* MnFe2Co2Ni7 in P2/m: MACE-MPA-0 (machine-learned potential) bulk modulus B 193 GPa
* In4P3Sb in P-43m: DFT-LDA bulk modulus B 62 GPa